According to r²SCAN, the (132) surface of Al5Sb3Te3 (space group Pmm2) has a γ<sub>surf</sub> of 0.54 J/m².

According to r²SCAN, the (10-13) surface plane of BaZrTeO<sub>6</sub> (space group P-31c) (remark: may be polar) has a γ<sub>surf</sub> of 0.97 J/m².

According to r²SCAN+rVV10, the (110) surface plane of wurtzite-derived orthorhombic ZnSnN<sub>2</sub> (space group Pna2<sub>1</sub>) has a γ<sub>surf</sub> of 1.78 J/m².

At the r²SCAN level, the (11-23) surface plane of ordered Ba<sub>0.75</sub>Ca<sub>0.25</sub>O (space group R-3c) (remark: perhaps lowered by a distortion) shows a γ<sub>surf</sub> of 0.25 J/m².

At the r²SCAN level, the (011) surface plane of Tb<sub>6</sub>RhCd<sub>5</sub> (space group Immm) shows a γ<sub>surf</sub> of 1.08 J/m².

According to r²SCAN+rVV10, the (001) surface plane of ordered ZrSe<sub>1.5</sub>S<sub>1.5</sub> (space group Pm) has a γ<sub>surf</sub> of 0.16 J/m².

At the r²SCAN+rVV10 level, the (10-11) surface of HP-Bi2O3 (space group P31c) shows a γ<sub>surf</sub> of 0.64 J/m².

At the r²SCAN+U level, the (01-12) surface plane of NaBi<sub>2</sub>FeO<sub>6</sub> (space group R3) (remark: may be polar) shows a γ<sub>surf</sub> of 0.71 J/m².

At the r²SCAN+rVV10 level, the (100) surface of Pd3Pb2Sb (space group Cmc21) shows a γ<sub>surf</sub> of 0.96 J/m².

According to r²SCAN+rVV10, the (112) surface of BaAg2Sn2 (space group I4/mmm) has a γ<sub>surf</sub> of 0.81 J/m².

At the r²SCAN+rVV10 level, the (100) surface plane of Mg<sub>2</sub>CdTeSe<sub>2</sub> (space group Cmc2<sub>1</sub>) shows a γ<sub>surf</sub> of 0.44 J/m².

At the r²SCAN level, the (11-20) surface plane of Sc<sub>6</sub>RuTe<sub>2</sub> (space group P-62m) shows a γ<sub>surf</sub> of 0.94 J/m².